Pca2_1 HfO2 (011) slab in vacuum (8 cation layers), polar axis [001], adsorbed species: NH2⁻ (positive face) and H⁺ (negative face), 1 each per 37 Å² by LDA on r2SCAN+rVV10 geometries (remark: not checked against measurements) -> specific surface energy (mean of both faces, relative to the crystal and free NH3 at 0 K) 1.4 J/m^2, energy with respect to the bulk monoclinic (P21/c) phase and isolated NH3 at 0 K 465.9 meV per cation, E(parent bulk) − E(monoclinic P21/c bulk) 48.6 meV per cation